## RhPt4Al5 [P4/m]
HSE results
calculated band gap: 0.0 eV